Computed values

transition-state theory on r2SCAN+rVV10 gives tris(cyclopentadienyl)lanthanum adsorbed on a full inhibitor layer of (dimethylamino)trimethylsilane (bound by SiMe3(NMe2) + H* → SiC3H9* + C2H7N; 2.5 per nm²) on amorphous HfO2 with 6.7 OH per 100 Å² of surface (1.19 nm² slab cell, gas phase at 10 Pa) (remark: not checked against measurements; one patch of a glass that a learned potential made; with estimated vibrations) a log10 of the equilibrium fractional coverage of the molecular (non-dissociated) precursor state at 250 °C, ignoring its reactions of -3.6.